DFT results

r2SCAN+rVV10 gives a sheet of HfTeS (remark: doubtful: it includes the strain energy of another functional's geometry) a mixing enthalpy ΔH_mix with respect to HfS2 and HfTe2 in the same 2D structure of 19.35 meV atom⁻¹.